LiAu2Al (space group No. 225) by GGA-PBEsol → volumetric mass density 11.92 g cm⁻³, average distance from each atom to its closest neighbor 2.685 angstrom, lattice parameter a 6.201 angstrom, average Au-site bond length (8 nearest neighbors) 2.685 angstrom